formula, space group, system, method, remark, result
SrCuPt intermetallic, "Imma, #74", -, GGA-PBEsol, -, computed band gap Eg 0.00 eV
Al₇Ga₂P₃As₆, "Cm, #8", -1.5% uniaxial strain along [100], GGA-PBEsol, -, direction-averaged hole mass mh (harmonic mean) 0.237 m_e; ΔE vs. the undeformed cell 1.777 meV/atom; applied uniaxial stress (σ > 0 for tension) -1.689 GPa
Fe₂PtPd intermetallic, "Cmcm, #63", -, SevenNet-0 (machine-learned potential), -, relative energy vs. Pmmm ordering 1.943 meV/atom
alpha-silicon nitride, "P31c, #159", -0.5% biaxial strain in the (11-20) plane, GGA-PBEsol, doubtful, direction-averaged hole mass mh (harmonic mean) 1.364 m_e